Simulation summary

| crystal | case | theory | remark | initial-state contribution to the O 1s binding energy shift from the average over O atoms in the defect-free film [eV] | O 1s binding energy shift in the initial-state approximation, relative to the same atom without the defect [eV] |
|---|---|---|---|---|---|
| a-InGaZnO4 at a low density of 4.75 g/cm³ | O atom (neighbours Ga at 1.87 Å (which has 4 O), In at 2.09 Å (5 O), In at 2.21 Å (5 O), In at 2.54 Å (4 O); 2.4 Å from the defect) at an O vacancy (charge 0; the missing O was bonded to 2 In and 1 Ga; nearest metals Ga at 1.9 Å, In at 1.9 Å, In at 2.4 Å, Zn at 3.3 Å and Zn at 3.4 Å) | r2SCAN | not checked against measurements; a learned potential made the glass; the structure isn't a minimum in HSE06; with the core hole its sign may differ | 0.72 | 0.90 |
| amorphous In-Ga-Zn-O (In:Ga:Zn = 1:1:4) | O atom (bonded to 1 In and 4 Zn; to 1 In and 3 Zn without the defect; 2.76 Å from the defect) at an O vacancy holding two H (charge +2; as one H on metal and a hydroxyl; the missing O was bonded to 1 In and 3 Zn; nearest metals Zn at 1.9 Å, Zn at 2.0 Å, Zn at 2.4 Å, In at 2.6 Å and Ga at 3.1 Å) | r2SCAN | not checked against measurements; a learned potential made the glass; without the cell's charged background, about 0.2 eV higher per unit of positive charge; with the core hole its sign may differ | -0.29 | 0.00 |
| amorphous In-Ga oxide (In:Ga = 3:1) | O atom (bonded to 3 In and 1 Ga; 3.76 Å from the defect) at an O vacancy (charge 0; the missing O was bonded to 4 In; nearest metals In at 1.9 Å, In at 2.1 Å, In at 2.3 Å, In at 3.0 Å and Ga at 3.2 Å) | r2SCAN | not checked against measurements; a learned potential made the glass; it may ionize in a larger cell; with the core hole its sign may differ | 0.21 | 0.09 |
| amorphous In-Ga-Zn-O (In:Ga:Zn = 1:3:2) | O atom (neighbours Ga at 1.81 Å (which has 4 O), Ga at 1.82 Å (4 O), Zn at 2.30 Å (5 O); 2.85 Å from the defect) at interstitial H (charge -1; as H on metal; nearest metals Zn at 1.7 Å, Zn at 2.1 Å, Ga at 2.5 Å, In at 3.2 Å and Zn at 3.4 Å) | r2SCAN | not checked against measurements; a learned potential made the glass; usually not the lowest form at this charge; without the cell's charged background, about 0.2 eV higher per unit of positive charge; with the core hole its sign may differ | -0.19 | -0.41 |